First-principles data

HgTl₂S₂ (P1̄) | DFT (r2SCAN) | bulk modulus 17 GPa
PtCaO₃ (Cmcm), temperature: 300, mass of: Pt, mass: 118.7 | Boltzmann equation in PET-MAD, on a structure that the potential relaxed and DFT didn't, with Pt's mass set to 118.7 | mean lattice thermal conductivity at 300 K by the Boltzmann equation in a learned potential, with one element's mass changed 28.31 W/(m K) | mean lattice thermal conductivity with one isotope of each element at 300 K by the Boltzmann equation in a learned potential, with one element's mass changed 28.81 W/(m K) | mean width of the phonons, as a share of their frequency, at 300 K by the Boltzmann equation in a learned potential, with one element's mass changed 0.68 % | share of the lattice thermal conductivity that is tunnelling between modes at 300 K by the Boltzmann equation in a learned potential, with one element's mass changed 0.98 % | share of the heat-carrying phonons' scattering that is by four-phonon collisions at 300 K by the Boltzmann equation in a learned potential, with one element's mass changed 5.4 % | free path beyond which half of the heat is carried at 300 K by the Boltzmann equation in a learned potential, with one element's mass changed 41.8 nm
RaPo (Fm3̄m), temperature: 300 | DFT (r2SCAN) | lattice thermal conductivity in its best direction at 300 K by the Boltzmann equation in r2SCAN 5.05 W/(m K) | mean lattice thermal conductivity with one isotope of each element at 300 K by the Boltzmann equation in r2SCAN 5.05 W/(m K) | share of the heat-carrying phonons' scattering that is by four-phonon collisions at 300 K by the Boltzmann equation in r2SCAN 23.5 % | free path beyond which half of the heat is carried at 300 K by the Boltzmann equation in r2SCAN 33.7 nm | lattice thermal conductivity along a at 300 K by the Boltzmann equation in r2SCAN 5.05 W/(m K) | lattice thermal conductivity along b at 300 K by the Boltzmann equation in r2SCAN 5.05 W/(m K)
Al₃LiSi₆ (Cmmm), (010) facet | DFT (r2SCAN) | surface energy 0.6 J/m²
Sc₆BiSe₅ (C2/m) | DFT (r2SCAN) | resistivity at 300 K 76 μΩ cm
Sn₃Au₃Pt₂Sc₅Sb₂ (Imm2), temperature: 300, bands: hse06, carriers: holes, doping: 19 | strained cells' stresses (r²SCAN) | longitudinal modulus, as AMSET was given it 179 GPa
Al₂Cu₆Si (Immm) | DFT (r2SCAN) | volume 12 Å³ per atom
A-type La₂O₃ | hybrid DFT (HSE06) | calculated least direct gap 5.40 eV | calculated band gap with spin-orbit coupling 5.26 eV | density 6.62 g/cm³ | energy above competing phases 19 meV/atom [experimental value: band gap = 6.0 eV, density = 6.565 g/cm³ (hexagonal); La2O3 (C-form, Ia-3): optical gap = 5.6 eV (film, onset of strong absorption, UV absorption edge)]
Mg4In3H2 (I4/mmm), spin-orbit: if heavy | DFT (r2SCAN) | resistivity at 300 K of a square wire 8 nm wide in r2SCAN, with any correction for spin-orbit coupling 11.9 μΩ cm
ordered Tl₂SiTe₂.₅Se₀.₅ (C2) | r²SCAN+rVV10 | calculated band gap 0.8 eV
Mg₅LaSb₉Se₉S₁₁ (Cm), (001) facet | DFT (r2SCAN) | surface energy 0.1 J/m²
SF4 (Fdd2) | BSE on r²SCAN | linear dichroism of the S K edge 1.57 Mb | depth of the S K edge's first peak under the conduction band by the Bethe-Salpeter equation 7.2 eV
Ni₂Y₂O₇ (Fd3̄m) | r²SCAN+U | net magnetic moment 0.0 μB per atom
W₃V₂O₁₄ (P2₁/m) | r²SCAN+U | density 5.85 g/cm³ | energy above competing phases 19 meV/atom
As₂TeS₂ (P2₁/c) | r²SCAN+rVV10 | calculated least direct gap 1.63 eV
Sc4AsSe3 (P63/mmc) | DFT (r2SCAN) | formation energy -1.8 eV per atom
Be₂ZnN₂ (I4/mmm) | r²SCANh | volume 10 Å³ per atom
tetragonal zircon VBiO₄ (I4₁/amd) | r²SCANh | formation energy -2.1 eV per atom
CdNa₂Br₄ (Cmmm) | r²SCAN+rVV10 | net magnetic moment 0.0 μB per atom
Hg₃Pd₂La (P6/mmm) | DFT (r2SCAN) | bulk modulus 93 GPa
InSn2Bi (Pmmn) | r²SCAN+rVV10 | plasma frequency along a 7.73 eV | plasma frequency along b 7.23 eV | plasma frequency along c 6.89 eV | highest plasma frequency of any direction 7.73 eV
ordered BeTe₀.₂₅Se₀.₇₅ (P4̄3m) | DFT (r2SCAN) | net magnetic moment 0.0 μB per atom
Al₃Sc₂Y₃O₁₂ (Ia3̄d) | DFT (r2SCAN) | density 4.46 g/cm³ | energy above competing phases -14 meV/atom | cohesive energy 6.97 eV/atom
TaAgTeO₆ (Imma) | hybrid DFT (HSE06) | calculated band gap 3.6 eV
AuCdCuSiTe₄ (I4̄) | HSE06+D3 | calculated band gap 1.1 eV
SnRb₆I₈ (R3̄) | r²SCAN+rVV10 | volume 46 Å³ per atom
SnPt₃S (Pm3̄m) | DFT (r2SCAN) | formation energy 0.2 eV per atom
ordered Hf₀.₅Ti₀.₅Os (Fm3̄m) | DFT (r2SCAN) | shear modulus 130 GPa | Young's modulus 332 GPa
ordered CuSn₀.₅Si₀.₅S₂ (P3₁21) | r²SCANh, of the electrons alone, at long wavelengths | birefringence 0.120 | refractive index 2.713
CrAl₃Ca₄SiBO₁₄ (P1) | r²SCAN+U | volume 12 Å³ per atom
Ta₂Zn₃N₃ (R3̄m), (011̄2) facet | DFT (r2SCAN) | surface energy 1.3 J/m²
As₂TeO₈ (P4₁) | hybrid DFT (HSE06) | calculated least direct gap 3.55 eV